Within r2SCAN, KTiS2 [R3m, rhombohedral] is found to have a log moment slope with log volume of 0.20 and a hydrostatic bulk modulus of 58.0 GPa.
Within r2SCAN+U, MgMnO4 [C2221, orthorhombic] is found to have a log moment slope with log volume of -0.05 and a hydrostatic bulk modulus of 63.7 GPa.
Within r2SCAN, V2Pd9Sb [P4/mmm, tetragonal] is found to have a log moment slope with log volume of 1.12 and a hydrostatic bulk modulus of 172 GPa.
Mn2AgZn9 [P4/mmm, tetragonal] was studied in r2SCAN, where its log moment slope with log volume equals 0.71 and its hydrostatic bulk modulus equals 95.9 GPa.